Simulation summary

Within OFR2, AuAgIn (space group I4mm) (remark: doubtful) is found to have a Fermi-surface average of v_F of 11.42 10⁵ m/s.

Within HSE06, AuGaSe2 (space group P42/m) is found to have a calculated maximum gap around the Fermi energy of 3.375 eV and a calculated HOMO-LUMO energy gap ΔE_HL of 3.375 eV.